compound; symmetry; system; method; remark; top zone-centre optical mode [1/cm]
Nb2W3; No. 166; -; HSE06; without LO-TO splitting; 264
Li2SrTiO4; No. 121; same cell size and shape as Li2BaTiO4; r2SCAN; without LO-TO splitting; 703
Ce4Mn4SiGe3; I4mm; at 10 GPa; PBEsol; without LO-TO splitting; 393
NbCoCu4; No. 216; -; HSE06; without LO-TO splitting; 400
CdHgZn3S5; No. 160; -; PET-OMAD-S (machine-learned potential); without LO-TO splitting; 340
AgGeNO; No. 59; -; PBEsol; without LO-TO splitting; 842
Cu3Ir4Ge2; No. 164; -; PBEsol; without LO-TO splitting; 251
MgCdI2; No. 194; -; PET-OMAD-S (machine-learned potential); without LO-TO splitting; 285